compound, case, functional, remark, ΔG at 25 °C [kJ mol⁻¹]
aq. reaction producing SiF(CH3)3 + H2 from SiH(CH3)3 + HF, "1 molar in pure water, molecules treated as undissociated, explicit solvent omitted", LC-ωPBE-D3(BJ)/SMD//B3LYP-D4, checked against only a few measurements; the continuum hydrates HF too weakly, -117.8
the aqueous reaction HOCl + H16Si10 (SMILES [SiH2]1[SiH]2[SiH2][SiH]3[SiH2][SiH]1[SiH2][SiH]([SiH2]2)[SiH2]3) → HCl + H16OSi10 (SMILES O[Si]12[SiH2][SiH]3[SiH2][SiH]([SiH2][SiH]([SiH2]3)[SiH2]1)[SiH2]2), "undissociated molecules at 1 mol/L in pure water, no explicit solvent", LC-ωPBE-D3(BJ)/SMD//B3LYP-D4, checked against only a few measurements, -314.2
aq. reaction producing GeH3(ONH2) + SiH4 from NH2OH + SiH3(GeH3), "1 molar in pure water, molecules treated as undissociated, explicit solvent omitted", PBE0-D3(BJ)/SMD//B3LYP-D4, checked against only a few measurements, 12.1